Calculated properties

With LDA, we obtain for monoclinic W₄Te₃S₅ (space group No. 8) (remark: doubtful: it includes the strain energy of another functional's geometry) an energy of mixing from WS2 and WTe2 in the P63/mmc structure of 21.39 meV/atom.